Computed values

* vacancy-ordered double perovskite rubidium hexachloropalladate, species: Cl2: r²SCAN+rVV10 Cl₂ release energy 1.81 eV per molecule, mass of Cl₂ liberated in step 1 per unit mass of starting material 14.5 %
* molysite (iron(III) chloride) (R-3, rhombohedral): r²SCAN+rVV10 Cl₂ release energy 2.34 eV per molecule, mass of Cl₂ liberated in step 1 per unit mass of starting material 21.9 %
* AsCl₃ (arsenic(III) chloride) (Pnma, orthorhombic), species: Cl2: r²SCAN+D4 Cl₂ release energy 2.37 eV per molecule, mass of Cl₂ liberated in step 1 per unit mass of starting material 58.7 %
* CdPdCl6 (R3): r²SCAN+rVV10 Cl₂ release energy 0.89 eV per molecule, mass of Cl₂ liberated in step 1 per unit mass of starting material 8.2 %